Computed values

Ge(100)-(2×1), with one H on each dimer atom, after replacing 4.7 H per nm² by Cl, 1.28 nm² cell / r²SCAN+rVV10 / no. of broken back bonds (whole cell): 0
4H-SiC [P63mc], Ca on Si's site, 4H polytype, charge -1, spin 1/2, on the quasi-cubic site of Si, about Cs symmetry, nucleus: Ca with 5 C at 2.23 to 2.95 Å, part of the defect, 2.23 Å from the atom with the most spin / r²SCAN on HSE06 geometries / ⁴³Ca quadrupolar coupling constant C_Q: -2.82 MHz / Voronoi spin population of the atom: 0.069 electrons
an adlayer of CH3C on Al/Ru-terminated RuAl(110), 1.01 nm² cell / RPBE//rev-vdW-DF2 (remark: not checked against measurements) / adsorbate formation energy averaged over the layer, 1.0 nm⁻², with chemical potentials set by CH4(g) and H2(g): 1.61 eV / adsorbate formation energy averaged over the layer, 2.0 nm⁻², with chemical potentials set by CH4(g) and H2(g): 1.61 eV / adsorbate formation energy averaged over the layer, 3.9 nm⁻², with chemical potentials set by CH4(g) and H2(g): 1.71 eV / adsorbate formation energy averaged over the layer, 5.9 nm⁻², with chemical potentials set by CH4(g) and H2(g): 1.93 eV / adsorbate formation energy averaged over the layer, 6.9 nm⁻², with chemical potentials set by CH4(g) and H2(g): 2.03 eV / adsorbate formation energy averaged over the layer, 7.9 nm⁻², with chemical potentials set by CH4(g) and H2(g): 2.11 eV
substitutional Ir at a lattice site 2.2 Å below the stepped Rh(211) surface / rev-vdW-DF2 (remark: this method missed its lab check on pure metals) / E_f(Ir_Rh) with respect to solid Ir and Rh: -0.07 eV / ΔE_seg (this site minus the equivalent site at 4.5 Å depth): 0.01 eV
GaAs(100)-(2×2), ending in As-S pairs, recoil ejection of Ga from the surface, kick along the outward normal to the Ga atom, which has 3 Ga-As and 1 Ga-S bonds to the surface and lies 1.50 Å below the highest atom, 1.28 nm² cell at 0 K, one trajectory after a recoil of 9.38 eV / r²SCAN molecular dynamics / surface-normal KE of Ga (t = 224.17 fs): 1.16 eV
Nb4N3 [I4/mmm], Cr diffusing by the vacancy mechanism, on Nb's site, paired with a vacancy of Nb, rich limits set by the pure elements or spontaneous vacancies, ignoring other compounds / RPBE on r²SCAN geometries (remark: the same calculation in r2SCAN missed its lab check; diffusion in real samples may be far faster) / activation energy for diffusion including vacancy formation in the niobium-rich limit: 4.42 eV / activation energy for diffusion including vacancy formation in the nitrogen-rich limit: 3.04 eV
SF6 on fluorinated rutile SnO2(110) (4.7 terminal F and 4.7 bridging F per nm²), coverage 0.78 per nm², intact / ωB97M-V//r²SCAN+rVV10 (remark: not checked against measurements; depends on the slab's thickness) / binding energy to the surface (negative if bound): -0.30 eV
the reaction cyclo[CCCH2CH2CH(O)CCHCH]* → CHCHCCH(O)CH2CH2CC* on Ir(100) / rev-vdW-DF2 (remark: not checked against measurements) / reaction energy relative to isolated adsorbed species, without coadsorbate interactions: -0.92 eV
the third transition state in the aqueous cleavage of the Si-C bond of SiF3-CH=CH2 (a cluster model of a low-k film, as made or after a plasma) by water, 3 further explicit waters, in pure water, associative path; at this point: Si-O forms, Si-C breaks and 2 H transfers / ωB97M-V/SMD//B3LYP-D4 / WBI of the Si–C bond to the leaving group: 0.51 / IAO charge on the central Si atom: 1.97 e / IAO charge on the leaving C: -0.65 e
AlN [P6_3mc], ordered substitutional alloy with Be occupying 1/8 of the Al sites, wurtzite structure, neutral Al7BeN8 cell of symmetry P3m1, in tension along [0001], other stresses relaxed / DFT-r2SCAN (remark: the cell distorts with no load, and only one orientation of that was followed) / transverse strain along [2-1-10] at 15% tensile strain: -1.4 % / transverse strain along [2-1-10] at 16.5% tensile strain: -1.4 % / transverse strain along [2-1-10] at 17.5% tensile strain: -1.4 % / transverse strain along [2-1-10] at 18.8% tensile strain: -1.3 % / transverse strain along [2-1-10] at 20% tensile strain: -1.2 %
monoclinic HfO2 [P21/c], Lu on Hf's site next to Sc on Hf's site, charge -1, spin 1/2, about C1 symmetry, nucleus: Hf with 7 O at 2.03 to 2.27 Å, 3.87 Å from the atom with the most spin / PBEsol on HSE06 geometries (remark: this charge is never the stable one) / Voronoi spin population of the atom: -0.001 electrons
ZrCp(NMe2)3 adsorbed on bare Si0.5Ge0.5(100), with buckled dimers (p(2×2)), coverage 0.82 per nm², intact / r²SCAN+rVV10 (remark: this method missed its lab check; partly dissociated, with a bond stretched by over 18%; one random arrangement of the alloy) / binding energy to the surface (negative if bound): -3.32 eV
Ti diffusion along the Σ5 (210)[001] symmetric tilt grain boundary in fcc Al / RPBE (remark: the same calculation in r2SCAN missed its lab check; may depend on the cell's width) / migration barrier of the Ti_Al–V_Al complex in the [001] direction: 0.95 eV / migration barrier of the Ti_Al–V_Al complex in the [1-20] direction: 1.08 eV / migration activation energy E_m of interstitial(cy) Ti parallel to [001]: 1.02 eV / migration activation energy E_m of interstitial(cy) Ti parallel to [1-20]: 1.37 eV
OH-terminated α-Al2O3(0001) with 15.3 bridging OH nm⁻², band of the rock of CH3 bonded to Si (mixed with the bend of OH bonded to two Al; the highest in wavenumber of 3 such; 3 modes per cell) at the reacting site before the step O-SiMe3* + AlMe3 → O-AlMe2* + SiMe4 (earlier: SiMe3(NMe2) binds at O-H and loses NMe2 as HNMe2), 1.4 nm² cell / DFT-PBEsol (remark: not checked against measurements; rough, from few k-points) / I_IR per cell (in-plane, x + y): 220 km/mol
HfZrO4 [Pc], N on O's site next to Ta on Hf's site, polar orthorhombic phase, Hf and Zr in alternate (001) planes, charge +1, spin 1/2, on the O site with 2 Hf and 1 Zr at a mean 2.11 Å, about C1 symmetry, nucleus: N with 1 Ta at 2.00 Å, 1 Hf at 2.25 Å and 1 Zr at 2.28 Å, part of the defect and with the most spin / DFT-HSE06 (remark: this charge is never the stable one) / ¹⁴N principal hyperfine coupling constant (smallest in magnitude): -15.3 MHz / ¹⁴N HFC principal value A_ii (second largest in magnitude): -16.4 MHz / ¹⁴N hyperfine A-tensor eigenvalue with the largest absolute value: 95.0 MHz / core-polarization correction to the ¹⁴N Fermi-contact hyperfine coupling: -38.0 MHz
amorphous In-Zn-O with In:Zn = 1:3, In atom (bonded to 6 O; 3.61 Å from the defect) at an O vacancy with one H 3.9 Å away (charge -1; as H on metal; the missing O was bonded to 1 In and 3 Zn; the metals nearest to the vacant site are Zn at 1.5 Å, Zn at 1.7 Å, Zn at 1.8 Å, Zn at 2.6 Å and Zn at 2.9 Å) / DFT-r2SCAN (remark: such values missed their lab check, which had only other elements; a learned potential made the glass; metals trap two of the electrons, and in HSE06 such forms are almost never as stable as charge +1) / ¹¹⁵In NMR quadrupolar coupling parameter C_Q: 143 MHz / η_Q: 0.11